Compound; Space group; Case; Method; Remark; Result
Ir(111) (clean surface); -; "C atom (in C6H18N3Si; bonded to 3 H and N; C-N 1.45 Å) of reacted SiH(NMe2)3 (split into C6H18N3Si (on Ir) and H (on Ir)), adsorbate coverage of 0.98 per nm²"; PBEsol ΔSCF on r2SCAN+rVV10 geometries; "not checked against measurements; other products may be lower; the hole is probably overscreened in this small cell"; core-level C 1s binding-energy shift (relative to C bonded to 3 H and N in gaseous SiH(NMe2)3, after adding the adsorbate-free surface's work function) 0.13 eV
low-cristobalite SiO2 (101) facet terminated by single silanols at 4.9/nm²; -; "C atom (in C3NiO3; bonded to O and Ni; one of 3 alike) of the adsorbed product of the step Ni(CO)4 → Ni(CO)3* + CO, adsorbate coverage of 0.61 per nm²"; HSE06 ΔSCF on r2SCAN+rVV10 geometries; "not checked against measurements; the product may have lower forms; less sure, as electrons probably drifted into a level that the hole pulls down"; core-level C 1s binding-energy shift (relative to C bonded to O and Ni in gaseous Ni(CO)4) -1.07 eV
clean RuAl(110); -; "C atom (bonded to O and Co, and to Ru of the surface; one of 2 alike) of intact adsorbed dicobalt hexacarbonyl tert-butylacetylene, adsorbate coverage of 1.00 per nm²"; r2SCAN ΔSCF on r2SCAN+rVV10 geometries; "not checked against measurements; partly dissociated, with a bond stretched by over 18%; at best metastable, as a reacted form is lower"; "core-level C 1s binding-energy shift (relative to C bonded to O and Co in gaseous CCTBA, a mean over 6 such atoms, after adding the adsorbate-free surface's work function) -3.27 eV; initial-state part of the C 1s shift (relative to C bonded to O and Co in gaseous CCTBA, a mean over 6 such atoms, after adding the adsorbate-free surface's work function) -0.35 eV; final-state (screening) part of the C 1s shift (relative to C bonded to O and Co in gaseous CCTBA, a mean over 6 such atoms, after adding the adsorbate-free surface's work function) -2.92 eV"
clean β-Ga2O3(010) slab; -; "C atom (in C3H9Si; bonded to 3 H and Si; one of 3 alike) of the adsorbed product of the step SiMe3(NMe2) → SiMe3* + NMe2*, adsorbate coverage of 0.73 per nm²"; r2SCAN ΔSCF on r2SCAN+rVV10 geometries; "not checked against measurements; the surface is metastable, as it has a lower form; the product may have lower forms"; core-level C 1s binding-energy shift (relative to C bonded to 3 H and Si in gaseous SiMe3(NMe2)) 0.25 eV
AlN(0001) surface with three F atoms per four surface Al atoms; -; "C atom (in C2H6Ga; bonded to 3 H and Ga) of reacted GaMe3 (split into C2H6Ga (on Al and F) and CH3 (on Al)), adsorbate coverage of 1.00 per nm²"; PBEsol ΔSCF on r2SCAN+rVV10 geometries; "not checked against measurements; the slab has an unscreened polarization field; other products may be lower"; core-level C 1s binding-energy shift (relative to C bonded to 3 H and Ga in gaseous GaMe3) 0.37 eV
Si(100)-(2×1), with one F on each dimer atom; -; "C atom (in C6H16NSi; bonded to 3 H and C; one of 4 alike) of reacted SiH3(NiPr2) (split into C6H16FNSi (with F from the slab, with no bond to the surface) and H (on Si)), coverage 0.85 per nm²"; r2SCAN ΔSCF on r2SCAN+rVV10 geometries; "not checked against measurements; other products may be lower"; "core-level C 1s binding-energy shift (relative to C bonded to 3 H and C in gaseous SiH3(NiPr2)) -0.22 eV; initial-state part of the C 1s shift (relative to C bonded to 3 H and C in gaseous SiH3(NiPr2)) 0.90 eV; final-state (screening) part of the C 1s shift (relative to C bonded to 3 H and C in gaseous SiH3(NiPr2)) -1.12 eV"
gaseous butane; -; "C atom (bonded to 3 H and C; one of 2 alike), free molecule"; all-electron r2SCAN ΔSCF on r2SCAN+rVV10 geometries; -; core-level C 1s binding-energy shift (relative to C bonded to 4 H in gaseous CH4) -0.37 eV
TiO2(001) (anatase, hydroxylated, terminal OH at 4.7 nm⁻²); -; "C atom (in C5H9N2, which has no bond to the surface; bonded to H and 2 N) of reacted 1,3-dimethylimidazol-2-ylidene (turned into C5H9N2 (with H from the slab, with no bond to the surface)), adsorbate coverage of 0.78 per nm²"; HSE06 ΔSCF on r2SCAN+rVV10 geometries; "not checked against measurements; the real surface's full reconstruction is left out; other products may be lower"; core-level C 1s binding-energy shift (relative to C bonded to 2 N in gaseous IMe) 3.37 eV
4H-SiC; P63mc; Cl on C's site next to Ga on Si's site, 4H polytype, charge +2, on the C site with 4 Si at 1.89 Å and the Si site with 4 C at 1.89 to 1.90 Å, atom: C with 3 Si at 1.85 to 1.87 Å and 1 Ga at 1.93 Å, 1.9 Å from the defect; HSE06 ΔSCF on r2SCAN geometries; such values missed their lab check; "core-level C 1s binding-energy shift (relative to the same site in the perfect crystal) 0.38 eV; core-level C 1s binding-energy shift (relative to the mean over C's sites in the perfect crystal) 0.40 eV"
hydroxylated monoclinic ZrO2(-111) surface (4.5 bridging OH/nm²); -; C atom (bonded to H, N and C, and to Zr of the surface) of intact adsorbed pyrrole, adsorbate coverage of 0.75 per nm²; HSE06 ΔSCF on r2SCAN+rVV10 geometries; not checked against measurements; core-level C 1s binding-energy shift (relative to C bonded to H, N and C in gaseous pyrrole) -0.99 eV
clean β-Si3N4(0001) slab; -; "C atom (in C11H22HfN3; bonded to 3 H and N; one of 6 alike) of reacted HfCp(NMe2)3 (split into C11H22HfN3 (on N and Si) and H (on N)), adsorbate coverage of 0.67 per nm²"; PBEsol ΔSCF on r2SCAN+rVV10 geometries; "not checked against measurements; the surface is metastable, as it has a lower form; other products may be lower"; core-level C 1s binding-energy shift (relative to C bonded to 3 H and N in gaseous HfCp(NMe2)3) 0.21 eV
W(110) (clean surface); -; "C atom (bonded to H and 2 C, and to W of the surface; one of 4 alike) of intact adsorbed MgCp2, adsorbate coverage of 0.88 per nm²"; r2SCAN ΔSCF on r2SCAN+rVV10 geometries; "not checked against measurements; partly dissociated, with a bond stretched by over 18%"; "core-level C 1s binding-energy shift (relative to C bonded to H, 2 C and Mg in gaseous MgCp2, after adding the adsorbate-free surface's work function) -1.30 eV; initial-state part of the C 1s shift (relative to C bonded to H, 2 C and Mg in gaseous MgCp2, after adding the adsorbate-free surface's work function) 1.38 eV; final-state (screening) part of the C 1s shift (relative to C bonded to H, 2 C and Mg in gaseous MgCp2, after adding the adsorbate-free surface's work function) -2.68 eV"